Simulation summary

W(CO)6 on fluorinated alpha-Al2O3(0001) with 15.3 bridge-bonded F per nm², molecular adsorption, coverage 0.73 nm⁻² by ωB97M-V//r2SCAN+rVV10 (remark: not checked against measurements) → adsorbate binding energy E_b (more negative = stronger binding) -0.41 eV
pair of neutral Ne and P atoms in vacuum, pair energy minus the sum of the isolated-atom energies, lowest state found by scalar-relativistic ωB97M-V (remark: not checked against measurements) → interaction energy at a separation of 0.1 Å 11159.4 eV, interaction energy at a separation of 0.125 Å 7837.6 eV, interaction energy at a separation of 0.15 Å 5792.3 eV, interaction energy at a separation of 0.2 Å 3447.0 eV, interaction energy at a separation of 0.25 Å 2179.7 eV, interaction energy at a separation of 0.3 Å 1442.6 eV
near-interfacial H_i defect in an a-Hf0.5Zr0.5O2/a-SiO2 stack, 0.1 Å inside a-Hf0.5Zr0.5O2 from interface 1, coordinated by 1 O (q = +1) or 1 Hf (q = -1) by HISS (remark: one site in one model; includes a wider rearrangement of the stack; not converged with the cell's size; its depth differs with its charge; the same calculation in HSE06 missed its lab check) → (+1/-1) charge transition level above the VBM of amorphous Hf0.5Zr0.5O2 4.20 eV
alpha-quartz SiO2 [P3221], F on O's site next to Sn on Si's site, charge +1, C1 symmetry, local vibrational mode: the only one, mainly a stretch of Si-F, in a phonon gap by r²SCAN (remark: its lab check passed, but had no case like this; may lie within the host's longitudinal optical band) → harmonic vibrational frequency 904 cm-1, harmonic frequency with one ²⁸Si atom 1.59 Å from the defect's F replaced by ³⁰Si 891 cm-1